First-principles data

When the Cuᵢ-B_Si complex in Si (0 charge state, C_3v configuration) is calculated with HSE06 at r2SCAN's lattice (remark: further local modes may be missing), the bond length B-Si (the shortest at the defect, 64-site cell, one k-point) is 2.073 Å.